MgMnV₄O₈ (Imm2, orthorhombic)
functional: PBE+U
average volume per atom: 11.4 Å³/atom